Calculated properties

r2SCAN meta-GGA predicts that CdBeS2 (cadmium beryllium sulfide) (space group #33) has a modulus of rigidity of 35 GPa and a Young's modulus (Y) of 90 GPa.